Task: estimate the DFT (PBEsol) result for the band of the O-H stretch of hydrogen-bonded OH bonded to Si (one mode per cell) at the reacting site after the step O-HfCl3* + iPrOH → O-HfCl2(OiPr)* + HCl (earlier: HfCl4 binds at O-H and loses Cl as HCl) on α-cristobalite SiO<sub>2</sub>(101) with a single-silanol density of 4.9 nm⁻² (1.6 nm² surface cell) (remark: such values missed their lab check in r2SCAN+rVV10; another conformer than in r2SCAN+rVV10; the product may have lower forms).
Answer: harmonic wavenumber 3386 cm-1

Q: What does r²SCAN+rVV10 give for the band of the bend of CH bonded to two C and Hf (mixed with the C-C stretch of CH bonded to two C and Hf; the 4th highest in wavenumber of 6 such; 4 modes per cell) at the reacting site after the step O-H* + HfCp2Cl2 → O-Hf(C5H5)2Cl* + HCl on hydroxylated monoclinic HfO2(-111), with 2.3 terminal OH and 2.3 bridging OH per nm² (1.3 nm² cell) (remark: such values missed their lab check in r2SCAN+rVV10; the product may have lower forms)?
A: The harmonic wavenumber (intensity-weighted mean) is 1039 cm-1 and the harmonic wavenumber with D in place of H is 793 cm-1.

Task: estimate the DFT (PBEsol) result for the band of the Hf-N stretch of NH bonded to Hf and N (mixed with the rock of NH2 bonded to Hf and Si; one mode per cell) at the reacting site after the step N-HfCl3* + N2H4 → N-HfCl2(NHNH2)* + HCl (earlier: HfCl4 binds at N-H and loses Cl as HCl) on β-Si3N4(0001) with 6.0 NH2 and 6.0 NH per nm² (1.5 nm² cell) (remark: such values missed their lab check in r2SCAN+rVV10; the product may have lower forms; less sure, as it couples to atoms that were held).
Answer: harmonic wavenumber 464 cm-1

Task: estimate the DFT (PBEsol) result for the band of the bend of SiH bonded to three Si (4 modes per cell) beside the reacting site before the step Ge2H6(g) → GeH3* + GeH3* (at two bonded surface atoms (bare Si and bare Ge)) on otherwise H-passivated (110) surface of Si (1.3 nm² surface cell).
Answer: harmonic wavenumber (intensity-weighted mean) 589 cm-1